Mg8Ag2Ga in Immm by DFT (r2SCAN) → interband imaginary permittivity ε″ at 0.5 eV 73, interband imaginary permittivity ε″ at 0.75 eV 48, interband imaginary permittivity ε″ at 1 eV 27, interband imaginary permittivity ε″ at 1.25 eV 30, interband imaginary permittivity ε″ at 1.5 eV 42, interband imaginary permittivity ε″ at 2 eV 30
ScPd6Tl in P4/mmm by DFT (r2SCAN) → interband imaginary permittivity ε″ at 0.5 eV 49, interband imaginary permittivity ε″ at 0.75 eV 35, interband imaginary permittivity ε″ at 1 eV 27, interband imaginary permittivity ε″ at 1.25 eV 34, interband imaginary permittivity ε″ at 1.5 eV 32, interband imaginary permittivity ε″ at 2 eV 24
Ba2Cu3AuSb4 in P-4m2 by DFT (r2SCAN) → interband imaginary permittivity ε″ at 3 eV 13, interband imaginary permittivity ε″ at 5 eV 7.4
ZrTiGa in P4/nmm by DFT (r2SCAN) → interband imaginary permittivity ε″ at 0.5 eV 25, interband imaginary permittivity ε″ at 0.75 eV 21, interband imaginary permittivity ε″ at 1 eV 31, interband imaginary permittivity ε″ at 1.25 eV 29, interband imaginary permittivity ε″ at 1.5 eV 24, interband imaginary permittivity ε″ at 2 eV 16
Y2AuGa3 in Fmmm by DFT (r2SCAN) → interband imaginary permittivity ε″ at 3 eV 11, interband imaginary permittivity ε″ at 5 eV 9.9
InZr4N3 in P63/mmc by DFT (r2SCAN) → interband imaginary permittivity ε″ at 3 eV 8.3, interband imaginary permittivity ε″ at 5 eV 7.4
Mg2Ir5SnB2 in P4/mbm by DFT (r2SCAN) → interband imaginary permittivity ε″ at 3 eV 13, interband imaginary permittivity ε″ at 5 eV 9.2
Pd4Au3In4 in Immm by DFT (r2SCAN) → interband imaginary permittivity ε″ at 3 eV 8.6, interband imaginary permittivity ε″ at 5 eV 5.9